Computed values

CuTiGeSi(100) slab in P4/nmm, #129, 5.4 Å film
functional: DFT-HSE06
calculated band gap: 0.00 eV

CsSbF₄(100) slab in C2, #5, 7.5 Å film
functional: HSE03
calculated band gap: 5.43 eV

ZnCaPH(112̄0) slab in R3̄m, #166, 9.9 Å film
functional: DFT-HSE06
calculated band gap: 1.87 eV

MgTaN₂ (magnesium tantalum nitride) in I4₁/amd, #141, (101)-oriented surface, 3.8 Å film
functional: r2SCAN+SOC
calculated band gap: 0.15 eV